| Compound | Symmetry | Case | Functional | Remark | Result |
|---|---|---|---|---|---|
| solid Ru(C20H28) (C20H28 has SMILES CC(C)(C)C([c-]1cccc1)C([c-]1cccc1)C(C)(C)C) | - | molecular crystal, space group P21212, 2 formula units per primitive cell, an ordered model of a disordered crystal | r²SCAN-D4//rev-vdW-DF2 | the same calculation in rev-vdW-DF2 missed its lab check on differences between like compounds; melting and decomposition are ignored; this method overstates metal-organics' vapor pressures, on average over tenfold | log10(p<sub>vap</sub>/Pa) at 25 °C -2.0; log10(p<sub>vap</sub>/Pa) at 125 °C 2.5; log10(p<sub>vap</sub>/Pa) at 175 °C 4.0; log10(p<sub>vap</sub>/Pa) at 225 °C 5.1; T<sub>subl</sub> at p<sub>sat</sub> = 1 Torr 387 K |
| vanadium interstitial in amorphous Cu<sub>50</sub>Zr<sub>50</sub> | - | largest-void insertion with ionic relaxation, mean of the per-site values | r2SCAN meta-GGA | a learned potential made the glass | net Bader charge on V at the saddle point of the lowest-barrier jump -0.36 e; QTAIM atomic volume of V at the saddle point of the hop with the smallest migration barrier 17.4 Å³; atomic magnetic moment of V at the saddle of the minimum-barrier hop 1.80 μ_B; closest-atom distance from V at the transition state of the lowest-barrier diffusion hop 2.45 Å |
| HCOOH* → HCOO* + H* on Ir(111) already carrying 3.9 × 10¹⁴ CO/cm² | - | supercell area of 1.03 nm² | r²SCAN+rVV10//rev-vdW-DF2 | the same calculation in rev-vdW-DF2 missed its lab check on clean surfaces' barriers | activation barrier relative to the adsorbed reactant 0.49 eV; reverse barrier height, E<sub>b</sub>,rev, from products at infinite separation on the surface 1.08 eV; transition-state energy relative to that on the clean surface, both referenced to the gas phase 0.11 eV |
| layered hexagonal Zn<sub>0.67</sub>Mg<sub>0.33</sub>O, held flat, with La substituted on 4.17% of cation sites and 2.08% of cation sites left vacant for charge compensation | - | 0 GPa, Zn<sub>29</sub>Mg<sub>16</sub>La<sub>2</sub>O<sub>48</sub> quasirandom supercell, single configuration | DFT-LDA | not checked against measurements | ΔE vs. wurtzite (B4) 40.5 meV per formula unit |
| PtClF(CO)<sub>2</sub> + HF → PtF<sub>2</sub>(CO)<sub>2</sub> + HCl (gas-phase protonolysis) | - | - | transition-state theory with Eckart tunneling on ωB97M-V//ωB97X-D3(BJ) | this method missed its lab check on rates | common logarithm of the high-pressure limiting rate coefficient in cm³ molecule⁻¹ s⁻¹ at 100 °C -25.1; common logarithm of the high-pressure limiting rate coefficient in cm³ molecule⁻¹ s⁻¹ at 200 °C -22.6; common logarithm of the high-pressure limiting rate coefficient in cm³ molecule⁻¹ s⁻¹ at 300 °C -21.0; common logarithm of the high-pressure limiting rate coefficient in cm³ molecule⁻¹ s⁻¹ at 400 °C -19.8 |
| hydroxylated β-Ga2O3(010), with 5.8 terminal OH and 5.8 bridging OH per nm² | - | reaction O-SnMe(NMe2)2* + H2O → O-SnMe(NMe2)(OH)* + HNMe2 (co-reactant's ligand exchange; following O-H* + SnMe(NMe2)3 → O-SnMe(NMe2)2* + HNMe2; the grafted Sn is bonded to one O and one OH of the surface), 1.37 nm² cell | transition-state theory on ωB97M-V//r²SCAN+rVV10 | r2SCAN+rVV10 missed its lab check on barriers; a higher saddle may lie on the way; the barrier may be largely the molecule's release from another site | log10 r (r in s⁻¹ per free site), from the gas phase at 1 Torr and 100 °C -0.7; log10 r (r in s⁻¹ per free site), from the gas phase at 1 Torr and 200 °C -0.3; log10 r (r in s⁻¹ per free site), from the gas phase at 1 Torr and 300 °C 0.0; log10 r (r in s⁻¹ per free site), from the gas phase at 1 Torr and 400 °C 0.3; log10(k/s⁻¹) from the adsorbed state at 100 °C 1.0; log10(k/s⁻¹) from the adsorbed state at 200 °C 3.4 |
| α-cristobalite SiO2(101) with 4.9 single silanols per nm² | - | reaction O-H* + SiCl4 + NH3 → O-SiCl3* + NH3·HCl (first ligand exchange), 1.63 nm² cell | HSE06-D3(BJ)//r²SCAN+rVV10 | not checked against measurements | coadsorption energy of the two molecules before reaction (negative when bound) -1.27 eV; ΔE<sub>rxn</sub> from separated reactants to products still adsorbed on the surface -2.22 eV |
| Ni<sub>2</sub>Al<sub>3</sub> | P-3m1 | - | PBEsol on rescaled r²SCAN geometries | not checked against measurements | area-normalised bulk conductance in the ballistic limit ([1-100] direction, 300 K) 0.605 ×10¹⁵ S/m² |
| single Ti atom adsorbed at the B step edge (triangular microfacet) of Pd(111) | - | - | transition-state theory on r²SCAN+rVV10 with PBEsol's prefactor | this method missed its lab check on barriers; the adatom is metastable, as it's lower once it enters or rearranges the surface; the slab's magnetism may be an artefact | terrace site-to-site jump frequency per path at 25 °C 7.2e+10 s⁻¹; terrace site-to-site jump frequency per path at 100 °C 1.6e+11 s⁻¹ |
| hydroxylated monoclinic HfO2(-111), with 2.3 terminal OH and 2.3 bridging OH per nm² | - | band of the bend of OH bonded to two Hf (the lower in wavenumber of 2 such; one mode per cell) at the reacting site before the step OH* + MeSO3H → O3SMe* + H2O, 1.3 nm² cell | DFT (PBEsol) | such values missed their lab check in r2SCAN+rVV10 | harmonic vibrational frequency 1022 1/cm |
| amorphous In-Ga-Zn-O (In:Ga:Zn = 4:1:1) | - | H atom (of a hydroxyl; nearest O at 1.018 and 1.60 Å; its O has In at 2.21 Å (which has 6 O), In at 2.25 Å (6 O), In at 2.30 Å (6 O)) at interstitial H (charge +1; as a hydroxyl; nearest metals In at 2.5 Å, In at 2.6 Å, In at 2.6 Å, In at 2.7 Å and Ga at 2.8 Å) | LAK on r²SCAN geometries | such values missed their lab check, which had only other elements; a learned potential made the glass | quadrupolar coupling C_Q(²H) 0.152 MHz; asymmetry parameter η of the electric field gradient tensor 0.06 |
| Σ5 (310)[001] symmetric tilt grain boundary in bcc Mo | - | 52-site bicrystal, 5.2 Å wide at its narrowest, GBs every 13 Å, 520 eV basis cutoff, strained along the GB normal at 0 K with lateral lattice constants fixed, ε = 0 at the pristine bicrystal length, positive = tensile | r2SCAN meta-GGA | - | normal stress at 0% elongation -0.1 GPa; normal stress at 3% elongation 11.1 GPa; normal stress at 6% elongation 20.0 GPa; normal stress at 9% elongation 26.9 GPa; normal stress at 10.5% elongation 29.7 GPa; normal stress at 11.25% elongation 30.9 GPa |